{"compound": "an adlayer of SiH on Si-terminated NbSi2(10-12)", "system": "1.53 nm² cell", "method": "rev-vdW-DF2", "remark": "not checked against measurements; the surface itself rearranges", "mean formation energy per adsorbate at 11.7 per nm², against SiH4(g) and H2(g) [eV]": -0.35, "mean formation energy per adsorbate at 13.7 per nm², against SiH4(g) and H2(g) [eV]": -0.23, "mean formation energy per adsorbate at 14.3 per nm², against SiH4(g) and H2(g) [eV]": -0.17}
{"compound": "V_O with added H near the a-Al2O3/a-InGaZnO4 interface", "system": "0.4 Å into the amorphous Al2O3 from interface 2", "method": "TASK", "remark": "one site in one model; the passivant doesn't stay bonded at the defect; includes a wider rearrangement of the stack; an unsure charge correction; the same calculation in HSE06 missed its lab check", "Fermi level above the amorphous InGaZnO4 VBM at which charge states +3 and +1 have equal formation energy [eV]": 2.36}
{"compound": "bare molybdenum(110)", "system": "reaction Hf(NMe2)4 → Hf(NMe2)3* + NMe2* (Hf(NMe2)4 = tetrakis(dimethylamido)hafnium) at a full inhibitor layer of butanethiol (bound by BuSH → C4H9S* + ½ H2; 5.9 per nm²), 1.54 nm² cell", "method": "rev-vdW-DF2//r2SCAN+rVV10", "remark": "not checked against measurements; a surface atom is drawn up, over an unknown barrier; from a constrained structure, not a true saddle", "energy of the transition state with respect to the separated reactants [eV]": 7.04, "activation energy from the adsorbed state [eV]": 7.57, "change in transition-state energy due to the inhibitor (inhibited − uninhibited, most favorable site on each) [eV]": 9.78}
{"compound": "cubic In2O3", "system": "substitutional lithium on the indium site, on the In site with 6 O neighbours at a mean 2.19 Å, net spin 1 μB at charge -1 and 0 μB at charge -2", "method": "HISS", "remark": "one charge is never the lowest (negative U); such values missed their lab check", "Franck–Condon shift d_FC in charge state -1, from the geometry of charge state -2 [eV]": 1.27, "electron–phonon coupling strength (Huang–Rhys factor) in charge state -1, from the geometry of charge state -2": 40, "effective phonon energy at charge -1, -1/-2 configuration coordinate [meV]": 28, "Franck–Condon shift d_FC in charge state -2, from the geometry of charge state -1 [eV]": 1.34, "electron–phonon coupling strength (Huang–Rhys factor) in charge state -2, from the geometry of charge state -1": 40, "effective phonon energy at charge -2, -1/-2 configuration coordinate [meV]": 30}
{"compound": "fluorinated α-Al2O3(0001) with 15.3 F/nm²", "system": "reaction Al(HCOO)2* + F* + HCOOH(g) → Al(HCOO)3* + HF(g) at a top Al atom (originally bonded to 3 O and 3 F), 1.37 nm² cell", "method": "rev-vdW-DF2//r2SCAN+rVV10", "remark": "not checked against measurements", "reaction energy of the ligand's uptake [eV]": 0.15}
{"compound": "wurtzite GaN co-doped with Mg (4.17% of cation sites) and Ti (4.17% of cation sites)", "system": "stress-free, one quasi-random Ga44Mg2Ti2N48 cell", "method": "r2SCAN+rVV10", "remark": "not checked against measurements", "open-circuit LA velocity along c, v_L^D [km/s]": 8.06}
{"compound": "Cu", "space_group": "Fm-3m", "system": "substitutional iron dopant", "method": "RPBE on r2SCAN geometries", "remark": "not checked against measurements", "E_sol(Fe) vs. bulk Fe [eV]": 0.75}
{"compound": "Σ77 (8-23)[11-2] symmetric tilt grain boundary in diamond-cubic Si", "method": "r²SCAN", "remark": "from thin grains and few k-points, so it can be tenths of an eV off", "highest occupied eigenvalue relative to the bulk VBM [eV]": -0.14, "lowest unoccupied level with respect to the bulk conduction band bottom [eV]": 0.27}
{"compound": "H-segregated Cu(111)/3C-SiC(-1-1-1) coincidence interface, C-terminated", "system": "substituting on the most open Cu site, one solute atom per 0.72 nm², matched at 13:9 surface cells, rotated by 13.9°, SiC strained by -1.4% and -1.4%", "method": "r²SCAN", "remark": "not checked against measurements; an idealized interface, with no sites tried inside the SiC; the solute relaxes over 1 Å off that site", "segregation energy from interstitial solution in bulk copper (negative when the solute is bound) [eV]": 0.95}
{"compound": "one K atom on free-standing pristine monolayer 1T-HfSe2", "system": "where it lands, in a periodic sheet of 48 atoms", "method": "r2SCAN+rVV10", "remark": "the spin state depends on the k-mesh", "energy of the highest occupied state referenced to the atom-side vacuum level [eV]": -3.90, "energy of the lowest unoccupied state referenced to the atom-side vacuum level [eV]": -3.83}
{"compound": "HCl attack on a Si(OH)2F-OSiH3 cluster representing SiO2 with Si–O bond rupture in aqueous medium", "system": "3 further explicit waters, etchant at 1 mol/L, its parts already together, direct path with no adduct", "method": "B3LYP-D4/C-PCM", "remark": "this method missed its lab check", "increase in Gibbs energy at 25 °C across the pair of points setting the barrier in ωB97M-V [kJ mol⁻¹]": 97.4}
{"compound": "one Hf atom on free-standing monolayer h-BN with a single B vacancy whose 3 rim atoms are replaced by O", "method": "rev-vdW-DF2 on r2SCAN+rVV10 geometries", "remark": "not checked against measurements", "penetration barrier through the sheet from the landing site [eV]": 2.10}
{"compound": "one In atom on free-standing graphene with a divacancy whose 4 rim atoms are replaced by O", "method": "r2SCAN+rVV10", "remark": "this method missed its lab check", "E_bind at the most favourable binding site, free-atom reference, positive when bound [eV]": 1.30, "energy at the penetration transition state, referenced to the free atom [eV]": 1.53, "energy of the In atom at its global minimum site, bulk In as reference [eV]": 1.35, "transition-state energy for passing through the sheet, relative to bulk In [eV]": 4.18, "lowest-energy-site energy with respect to an adatom on the pristine monolayer [eV]": -0.36, "ΔE_TS for passing through the sheet (ref. adatom on pristine sheet) [eV]": 2.47}
{"compound": "gas-phase reaction HfCpCl3 + SiH3OH → Hf(OSiH3)Cl3 + CpH", "system": "second reactant: a molecular model of a lone silanol, in its smallest model; surface modeled: silica", "method": "CCSD(T)//ωB97X-D3(BJ)", "remark": "not checked against measurements", "enthalpy of reaction at 298 K [kJ mol⁻¹]": 4.7}
{"compound": "Ta(NMe2)5 adsorbed on Ru(0001), with a full layer of H in fcc hollows", "system": "coverage 0.99 per nm², intact", "method": "vdW-DF2", "remark": "not checked against measurements; at best metastable, as a reacted form is lower in r2SCAN+rVV10", "adsorption energy (negative if bound) [eV]": -0.85}
{"compound": "SiH2(NEt2)2 adsorbed on bare AlN(10-10)", "system": "coverage 0.59 per nm², intact", "method": "r2SCAN+rVV10", "remark": "partly dissociated, with a bond stretched by over 18%", "d_min(N_ads-Al_surf) [Å]": 1.91, "d_min(Si_ads-N_surf) [Å]": 1.75, "largest Si-N bond length change upon adsorption [Å]": 0.436, "largest C-N bond length change upon adsorption [Å]": 0.051, "largest C-H bond length change upon adsorption [Å]": 0.015}
{"compound": "the gas-phase dissociative electron attachment e⁻ + TaF2(NH2) → TaF2⁻ + NH2", "method": "B2GP-PLYP-D3(BJ)//ωB97X-D3(BJ)", "remark": "not checked against measurements; a ground state's spin is unsure", "0 K thermochemical threshold energy [eV]": 3.18}
{"compound": "complexation equilibrium [Ni(H2O)6]²⁺ + C4H4O5²⁻ ⇌ [Ni(C4H4O5)(H2O)5] + H2O in water", "system": "ligand, in any protonation state: L-malate", "method": "PBE0-D3(BJ)/SMD//B3LYP-D4 with no outer waters", "remark": "the same calculation in ωB97M-V/SMD missed its lab check; the method's mean absolute error on like measurements is 8.8 log units", "binding constant expressed as log10 K at 25 °C": 12.5}
{"compound": "the gas-phase dissociative electron attachment e⁻ + AlMeCl2 → AlCl2 + CH3⁻", "method": "PBE0-D3(BJ)//ωB97X-D3(BJ)", "remark": "not checked against measurements", "0 K thermochemical threshold energy [eV]": 3.50}
{"compound": "tetragonal (P42/nmc) ZrO2 with Ga on 6.25% of the cation sites and V on 6.25% of the cation sites", "system": "stress-free, one quasi-random Zr28Ga2V2O64 cell", "method": "r2SCAN+rVV10", "remark": "the tetragonal cell is distorted, and is tetragonal only on average", "mass density [g/cm³]": 5.890, "effective polar phonon frequency ω_eff [cm⁻¹]": 259}
{"compound": "anatase-phase TiO2 with 2 Ba substituted for Ti and 2 O atoms removed in a cell of 8 formula units", "system": "lowest arrangement found, stress-free, space group P-1, the ideal anatase cell's axes a ≤ b", "method": "GGA-PBEsol", "remark": "the same calculation in PBEsol on the r2SCAN+rVV10 structure missed its lab check; the anatase cell is probably only metastable", "electronic contribution to the permittivity along a": 4.73, "high-frequency dielectric constant along b": 4.31, "cc component of the high-frequency dielectric tensor ε_∞": 4.84}
{"compound": "the reaction PF3* → PF2* + F* on Co/Si-terminated CoSi(100)", "method": "rev-vdW-DF2", "remark": "this method missed its lab check", "barrier height from the adsorbed reactant to the transition state [eV]": 0.80, "transition-state energy relative to the gas-phase reactant [eV]": -1.05}
{"compound": "gaseous AlMeCl", "system": "name: chloro(methyl)aluminium", "method": "ωB97X-D3(BJ)", "ZPVE [eV]": 0.996, "harmonic wavenumber of the lowest-frequency vibration [cm⁻¹]": 71, "highest harmonic frequency ω_max [cm⁻¹]": 3157}
{"compound": "dried non-crystalline SiO2 featuring exposed, strained Si sites and free OH groups at an areal density of 1.4 nm⁻²", "system": "Mo(CO)6 adsorbed, 1.45 nm² cell, gas at 10 Pa", "method": "transition-state theory on rev-vdW-DF2//r2SCAN+rVV10", "remark": "not checked against measurements; one patch of a glass that a learned potential made; the slab has a lower form", "log₁₀ of the equilibrium fractional surface coverage of the undissociated molecule at 250 °C, reactions excluded": -9.1}